Simulation summary

ordered La2GaAl2Sn0.5Ge0.5 in Imm2 by MACE-MPA-0 (machine-learned potential) (remark: doubtful: the cell and its end members may not have kept one structure) -> excess enthalpy over a mechanical mixture of P-6m2 La2GaAl2Ge and P-6m2 La2GaAl2Sn -1.476 meV atom⁻¹